Calculated properties

Crystal	Space group	Case	Method	Remark	Result
ordered Ta₀.₅Nb₀.₅N	Imm2	-	DFT (LDA)	-	average electron effective mass 0.45 m0
Sn3N4	P31c	-	PET-OMat-S (machine-learned potential)	-	elastic stiffness coefficient c44 45.71 GPa
AuBi₂PdSn₆	P2	(100) plane strained biaxially by -1.2%	rev-vdW-DF2	doubtful	N(E) within ~0.2 eV of E_F 0.386 states/eV per atom
ordered PbS₀.₅Te₀.₅	R-3m	-	MACE-MPA-0 (machine-learned potential)	-	V/N 31 A^3/atom
B₁₂BaSi	P4/mmm	-	SevenNet-l3i5 (machine-learned potential)	without LO-TO splitting	top zone-centre optical mode 1193 cm^-1
In₄SSe₂Te	R3m	-	PBE+D3(BJ)	-	lattice parameter a 4.074 angstrom; lattice constant c 49.82 angstrom; volumetric mass density 5.405 g/cm³; avg. NN distance r_NN 2.681 angstrom; shortest Se–neighbor distance in the first coordination shell 2.667 angstrom; longest center-to-vertex distance in the Se coordination polyhedron 2.674 angstrom
Al₂CuNi	P4/mmm	-	PET-OMat-S (machine-learned potential)	-	formation enthalpy -0.4 eV/atom
hafnium nitride	P6₃/mmc	-	DFT-PBEsol	-	N(E) within ~0.2 eV of E_F 0.371 states/eV per atom
Mg6ZnS7	R-3m	-2.25% biaxial strain in the (0001) plane, other dimensions held	DFT-PBE	doubtful	directionally averaged hole effective mass (harmonic mean) 1.024 m0
LiNa₂S₃	Amm2	(001) plane strained biaxially by -1%	DFT-PBEsol	-	longest center-to-vertex distance in the S coordination polyhedron 2.151 angstrom; strain perpendicular to the (001) plane 0.659 %
copper tungsten sulfide	-	two-dimensional crystal, ε_yy = +4%, other strain components zero, y in-plane and ⊥ shortest lattice vector	PW91+U	-	VBM depth below vacuum 6.0 eV
GeO₆Si₂	C2	-	CHGNet 0.3.0 (machine-learned potential)	-	V/N 14 A^3/atom
ordered Ge₀.₇₅Si₀.₂₅C	P3m1	-	HSEsol	-	computed E_g 1.8 eV
C₄HfNb₂V	R3m	(0001) plane strained biaxially by +1%	rev-vdW-DF2	-	V/N 11 A^3/atom
pentlandite nonacobalt octasulfide	-	(001) plane strained biaxially by -1%	WC	-	N(E) within ~0.4 eV of E_F 0.402 states/eV per atom
KMoOS	R3m	-	DFT-PBEsol	-	N(E) within ~0.2 eV of E_F 0.444 states/eV per atom; Fermi velocity averaged over the Fermi surface 4.391 10⁵ m/s
cesium sodium yttrium chloride	P4/mmm	ordered, space group P4/mmm, 33% unlike pairs	DFT-r2SCAN	-	volumetric mass density 3.089 g/cm³; avg. NN distance r_NN 2.804 angstrom
B₂Fe₂Y	I4/mmm	(100) plane strained biaxially by -4.5%	MACE-MPA-0 (machine-learned potential)	-	V/N 12 A^3/atom
D019 Fe₃Sn	P6₃/mmc	-	DFT (LDA)	-	computed E_g 0.0 eV
NbO₆ScSr₂	I4/m	+3% axial strain in the [100] direction	DFT-r2SCAN	doubtful: the result may have an error that comes from the set-up or the analysis	average electron effective mass 0.77 m0
ordered Sc₀.₇₅Al₀.₂₅N	P-43m	+0.75% axial strain in the [110] direction	DFT-r2SCAN	-	volumetric mass density 3.355 g/cm³; avg. NN distance r_NN 2.003 angstrom; shortest Sc–neighbor distance in the first coordination shell 2.100 angstrom; longest center-to-vertex distance in the Sc coordination polyhedron 2.107 angstrom; mean transverse strain ε_trans -0.264 %
As₂Ga₅InP₄	Cm	-	GFN1-xTB (tight binding)	-	V/N 23 A^3/atom
As₂PbSn	R3m	(0001) plane strained biaxially by +0.8%	PBE+D3(BJ)	-	total energy per atom referenced to zero strain 0.822 meV atom⁻¹; average in-plane stress (tensile positive) 0.555 GPa
orthorhombic lead(II) chloride	-	(010) plane strained biaxially by +2.4%	DFT-PBE	-	directionally averaged hole effective mass (harmonic mean) 3.205 m0; total energy per atom referenced to zero strain 2.355 meV atom⁻¹; average in-plane stress (tensile positive) 0.526 GPa